MgBeSi2Sb4 (I-4); HSE06 hybrid DFT; theoretical min. direct gap 1.39 eV
Cs2ZrF6 (P-3m1); the RPA on formation and cohesion (on r2SCAN's orbitals) (remark: from hcp Zr); RPA energy of formation ΔE_f -3.60 eV/atom
MnZnGe (P4/nmm); r2SCAN meta-GGA (remark: the magnetic order is undecided); largest atom-resolved magnetic moment 3.41 μB; saturation magnetization 0.81 T; modulus of the electron spin polarization P(E_F) 7 %; E(lowest non-FM order) − E(FM) -1 meV per magnetic atom
LiZrSn (P4/nmm); r2SCAN meta-GGA; atomic volume 20.8 A^3/atom